Computed values

[DFT (r2SCAN)] α-quartz silica [P3221], Mg–Hf defect pair (MgSi–HfSi), in its lowest form at each charge (remark: the supercell may bias an open shell's anisotropy; depends on the cell's size; not checked against measurements): lowest principal value of the elastic dipole (positive if it expands the crystal) (charge -1, Fermi level at the valence band top) = -8.3 eV, middle principal value of the elastic dipole (positive if it expands the crystal) (charge -1, Fermi level at the valence band top) = 5.9 eV, highest principal value of the elastic dipole (positive if it expands the crystal) (charge -1, Fermi level at the valence band top) = 20.2 eV
[B2GP-PLYP-D3(BJ)//ωB97X-D3(BJ)] gas-phase dissociative electron attachment e⁻ + AsMe2(tBu) → AsMe2⁻ + tBu (remark: not checked against measurements): thermochemical threshold energy at 0 K = 1.83 eV
[harmonic transition-state theory on rev-vdW-DF2] H2O2(ads) → OOH(ads) + H(ads) on Mo(110) at a Cl precoverage of 8.9 nm⁻², 1.12 nm² cell (remark: this method missed its lab check on clean surfaces' barriers; an adsorbed state may be short-lived; only a state on top of the layer, and a chemisorbed one may have been missed; only an estimate, as no saddle converged; may be too fast, as any rise to the separated fragments isn't counted; a reactant or product has no intact minimum): log10 of the forward rate constant in s⁻¹ (200 °C) = 3.2, log10 of the forward rate constant in s⁻¹ (300 °C) = 4.6, log10 of the forward rate constant in s⁻¹ (400 °C) = 5.5
[hybrid DFT (HSE06)] 2H-molybdenum disulphide [P63/mmc], N–F defect pair (NS–FS), 2H polytype, at the measured lattice, charge -1, Cs symmetry, local vibrational mode: the 2nd highest of 5: harmonic wavenumber = 589 cm-1
[TASK on r²SCAN geometries] AlAs (space group F-43m) doped with 6.8×10²⁰ cm⁻³ Mg occupying 3.12% of the Al sublattice, periodic array of neutral dopants, at the undoped r2SCAN lattice, no spin-orbit coupling (remark: the same calculation in HSE06 missed its lab check): optical effective mass of the holes = 0.588 m_e, unscreened plasma energy = 1.26 eV
[DFT (r2SCAN)] dititanium nitride (Ti2N) [P42/mnm], B interstitial migration, at the highest saddle for diffusion in three dimensions, B next to 6 Ti, host N displaced off the lattice sites: Bader charge of B = -1.83 e, Bader volume of B = 14.4 Å³
[PBEsol ΔSCF on r²SCAN geometries] sphalerite (zinc sulphide), vacancy–Ag defect pair (VZn–AgZn), charge -1, atom: S with 1 S at 2.15 Å and 2 Zn at 2.38 Å, 1.8 Å from the defect (remark: such values missed their lab check, which had only other elements): core-level S 2p binding-energy shift (relative to the perfect crystal) = 0.24 eV
[HSE06 at r²SCAN's lattice] monoclinic zirconium dioxide [P21/c], vacancy–Si defect pair (VO–SiZr), charge +2, at a 4-fold site of O and a 3-fold site of O, C1 symmetry, local vibrational mode: the highest of 2, mainly a stretch of O-Si (remark: its lab check passed, but had no case like this; may lie within the host's longitudinal optical band): harmonic wavenumber = 852 cm-1
[RPBE on r²SCAN geometries] palladium silicide (Pd2Si) [P-62m], K solute, rich limits set by the pure elements or spontaneous vacancies, ignoring other compounds (remark: the same calculation in r2SCAN missed its lab check; this route is in doubt): equilibrium activation energy of diffusion by Pd vacancies, from its most stable site (Pd-rich) = 3.29 eV, equilibrium activation energy of diffusion by Pd vacancies, from its most stable site (Si-rich) = 1.13 eV
[RPBE-D3(0) on r²SCAN+rVV10 geometries] one N2 molecule on free-standing pristine graphene (remark: r2SCAN+rVV10 missed its lab check on the few such cases measured; bonds of the sheet break open; one such state, which may not be the lowest): energy relative to the free gas (chemisorbed) = 6.50 eV
[DFT (r2SCAN)] In-Ga-Zn oxide (amorphous, 3:2:1 metal atomic ratio), O atom (neighbours In at 2.04 Å (which has 5 O), In at 2.07 Å (5 O), In at 2.28 Å (7 O); 3.88 Å from the defect) at an O vacancy with one H 2.9 Å away (charge -1; as H on metal; the missing O was bonded to 1 In, 1 Ga and 2 Zn; the metals nearest to the vacant site are Ga at 1.7 Å, In at 1.9 Å, Zn at 2.2 Å, Zn at 2.3 Å and In at 3.6 Å) (remark: not checked against measurements; a learned potential made the glass; it may ionize in a larger cell; metals trap two of the electrons, and in HSE06 such forms are almost never as stable as charge +1; without the cell's charged background, about 0.2 eV higher per unit of positive charge; with the core hole its sign may differ): initial-state O 1s binding-energy shift (relative to its element's mean in the defect-free film) = -0.52 eV, initial-state O 1s binding-energy shift (relative to the same atom without the defect) = -0.43 eV
[DFT (r2SCAN)] amorphous In-Ga oxide (In:Ga = 2:1), Ga atom (neighbours O at 1.81, 1.84 and 1.90 Å; H at 1.66 Å; nearest metal In at 3.06 Å; 1.66 Å from the defect) at an O vacancy holding two H (charge +2; as one H on metal and a hydroxyl; the missing O was bonded to 2 In and 2 Ga; nearest metals Ga at 1.9 Å, In at 2.2 Å, In at 2.3 Å, Ga at 3.3 Å and Ga at 3.5 Å) (remark: such values missed their lab check; a learned potential made the glass): quadrupole coupling C_Q of ⁷¹Ga = -17.3 MHz, field-gradient asymmetry η = 0.42
[DFT (PBEsol)] non-crystalline Rh35Ti65, melt-quenched (remark: a learned potential made the glass): density = 7.19 g/cm³
[PBEsol on HSE06 geometries] β-Ga2O3 [C2/m], Ca on Ga's site next to Fe on Ga's site, charge +1, spin 3/2, on the Ga site with 6 O at a mean 2.00 Å and the Ga site with 6 O at a mean 2.00 Å, about C1 symmetry, nucleus: O with 1 Fe at 1.91 Å, 2 Ga at 1.91 to 2.08 Å and 1 Ca at 2.35 Å, 1.91 Å from the atom with the most spin (remark: the ground state is unsure): isotropic ¹⁷O hyperfine coupling a = -2.37 MHz, axial ¹⁷O hyperfine coupling b (A∥ = a + 2b) = 3.53 MHz, quadrupole coupling eQVzz/h of ¹⁷O = -5.16 MHz, net spin on the atom (in its Voronoi cell) = 0.074 electrons
[DFT (r2SCAN)] amorphous ternary oxide containing indium and gallium in a mole ratio of 1 to 5, O atom (bonded to 1 In and 2 Ga; 2.41 Å from the defect) at an O vacancy with two H 4.2 and 7.2 Å away (charge +2; as one H on metal and a hydroxyl; the missing O was bonded to 3 Ga; the metals nearest to the vacant site are Ga at 1.9 Å, Ga at 2.2 Å, Ga at 2.3 Å, Ga at 3.0 Å and Ga at 3.0 Å) (remark: not checked against measurements; a learned potential made the glass; without the cell's charged background, about 0.2 eV higher per unit of positive charge; with the core hole its sign may differ): initial-state O 1s binding-energy shift (relative to its element's mean in the defect-free film) = -0.07 eV, initial-state O 1s binding-energy shift (relative to the same atom without the defect) = -0.75 eV
[DD-PBE0 on HSE06 geometries] α-gallium nitride, S–Mn defect pair (SN–MnGa), charge 0, spin 5/2, about Cs symmetry, nucleus: Ga with 4 N at 1.91 to 1.96 Å, 3.02 Å from the atom with the most spin, mean of 2 alike: quadrupole coupling eQVzz/h of ⁶⁹Ga = -8.40 MHz, net spin on the atom (in its Voronoi cell) = 0.011 electrons
[optB88-vdW//rev-vdW-DF2] Ni(EtCp)2 adsorbed on Ni/Si-terminated NiSi(111) precovered with 3.9 CH3 per nm², 1.54 nm² cell (remark: the same calculation in rev-vdW-DF2 missed its lab check on clean surfaces): adsorption energy (negative if bound) = -1.71 eV, change in adsorption energy from the clean surface (positive if weaker) = 0.50 eV
[DFT (r2SCAN)] c-indium(III) oxide, vacancy–N defect pair (VIn–NO), on the In site with 6 O neighbours at a mean 2.19 Å, net spin 0 μB at charge +2 and 1 μB at charge +1 (remark: it has rearranged away from the named sites; one charge is never the lowest (negative U); such values missed their lab check): relaxation energy (charge +2, from the geometry of charge +1) = 1.30 eV, Huang Rhys factor (charge +2, from the geometry of charge +1) = 36, effective phonon energy (charge +2, along the +2/+1 configuration coordinate) = 33 meV, effective phonon energy (charge +1, along the +2/+1 configuration coordinate) = 35 meV
[DD-RSH-CAM] magnesium aluminate spinel [Fd-3m], Mn in an interstitial position (Mn_i) (remark: a lower state may be missing; less sure for a partly filled d or f shell; the host's gap may be too wide; this method missed its lab check): transition level above valence band (+4/+3) = 1.37 eV, transition level below conduction band (+4/+3) = 7.87 eV, transition level above valence band (+3/+2) = 2.77 eV, transition level below conduction band (+3/+2) = 6.46 eV, transition level above valence band (+2/+1) = 7.89 eV, transition level below conduction band (+2/+1) = 1.35 eV
[binary-encounter-Bethe (BEB) theory on Hartree-Fock orbitals with an ωB97M-V threshold] gaseous HfMe, name: methylhafnium (remark: not checked against measurements; its ionization threshold is unsure): total electron-impact ionization cross section at 8 eV = 0.967 Å², total electron-impact ionization cross section at 10 eV = 2.33 Å², total electron-impact ionization cross section at 12 eV = 3.52 Å², total electron-impact ionization cross section at 15 eV = 5.03 Å²
[DFT (r2SCAN)] amorphous ternary oxide containing gallium and zinc in a mole ratio of 1 to 5, Zn atom (neighbours O at 1.97, 1.97 and 2.03 Å; H at 1.61 Å; nearest metal Zn at 2.76 Å; 1.61 Å from the defect) at interstitial H (charge -1; as H on metal; nearest metals Zn at 1.6 Å, Zn at 1.7 Å, Ga at 3.3 Å, Zn at 3.4 Å and Zn at 3.5 Å) (remark: not checked against measurements; a learned potential made the glass; usually not the lowest form at this charge; includes a lasting rearrangement of the glass; without the cell's charged background, about 0.2 eV higher per unit of positive charge; with the core hole its sign may differ): initial-state Zn 1s binding-energy shift (relative to its element's mean in the defect-free film) = 0.46 eV, initial-state Zn 1s binding-energy shift (relative to the same atom without the defect) = 0.77 eV
[harmonic transition-state theory on rev-vdW-DF2] the reaction SiHCl3* → SiCl3* + H* on Ni-terminated δ-Ni2Si(100) (axes b < a < c) precovered with 2.9 PF3 per nm², 1.05 nm² cell (remark: this method missed its lab check on clean surfaces' barriers; the layer rearranges into a higher form than its reference, and a lower one may exist; an adsorbed state may be short-lived; it may split as it lands): log10 of the forward rate constant in s⁻¹ (200 °C) = 12.9, log10 of the forward rate constant in s⁻¹ (300 °C) = 13.0, log10 of the forward rate constant in s⁻¹ (400 °C) = 13.0
[DFT (r2SCAN)] a Si vacancy with added H near the interface of Si4O5N2 on Si(001), 1.0 Å into the Si from interface 1 (remark: one site in one model; one charge is only metastable; the passivant doesn't stay bonded at the defect; the defect moves or rebonds away from this site; the same calculation in HSE06 missed its lab check): transition level above valence band of Si (+2/+1) = -1.68 eV
[ωB97M-V/SMD//B3LYP-D4] Al–N bond cleavage in AlCl2(H2O)-NH2 (a cluster model of AlN) by HCl in aqueous solution, 3 further explicit waters, etchant at 1 mol/L, its parts already together, a path on which the metal first binds the new group (remark: this method missed its lab check; the metal has fewer neighbors than in many solids, so may react far more easily than its film; the metal may hold too few waters; ωB97M-V's barriers on metals are below measured ones): Gibbs energy barrier at 25 °C (largest rise from the reactants or any minimum reached first) = 83.8 kJ/mol, log10 of the Eyring rate per bond in s⁻¹ (25 °C, 1 mol/L of preassociated etchant) = -1.9